{"compound": "gaseous SnMeCl2⁺", "system": "singlet, cation of: dichloro(methyl)tin", "method": "ωB97X-D3(BJ)", "Sn-C internuclear distance [Å]": 2.096, "central atom–ligand distance d(Sn–Cl) [Å]": 2.231, "∠C–Sn–Cl [°]": 124, "chlorine–tin–chlorine angle [°]": 112}
{"compound": "the aqueous cleavage of the Ge-H bond of Ge(SiH3)(OH)2-H (a cluster model of SiGe) by HF2⁻", "system": "3 further explicit waters, etchant at 1 mol/L, associative path", "method": "ωB97M-V/SMD//B3LYP-D4", "remark": "this method missed its lab check; ωB97M-V's barriers for Ge and SiGe are far above those from measured etch rates", "Gibbs free energy barrier at 25 °C (largest rise from the reactants or any preceding minimum) [kJ/mol]": 107.8, "log10 k (Eyring, per bond, k in s⁻¹, 25 °C, 1 M etchant)": -6.1, "per-bond log_10(k_TST/L mol⁻¹ s⁻¹) at 25 °C in the dilute limit": -6.1}
{"compound": "4H-SiC", "space_group": "P63mc", "system": "nearest-neighbor O_i–O_i pair, 4H polytype, charge +1, spin 1/2, about Cs symmetry, nucleus: Si with 4 C at 1.81 to 1.89 Å, 1.81 Å from the atom with the most spin, mean of 2 alike", "method": "r2SCAN on HSE06 geometries", "remark": "this charge is never the stable one", "site spin magnetisation (Voronoi-cell integration) [electrons]": 0.003}
{"compound": "the reaction HCN* → CN* + H* on Si-terminated ZrSi2(021) (axes c < a < b)", "method": "optB88-vdW//rev-vdW-DF2", "remark": "not checked against measurements", "reaction energy at infinite separation of the adsorbed species [eV]": -0.09}